Calculated properties

Task: estimate the B3LYP-D4/C-PCM with no outer waters result for aqueous-phase [W(OH)2(H2O)4]2+ (octahedral, spin multiplicity 3).
Answer: W–O_OH distance 1.910 angstrom, shortest W–O_w bond distance 2.140 angstrom and maximum W–O(water) bond length 2.227 angstrom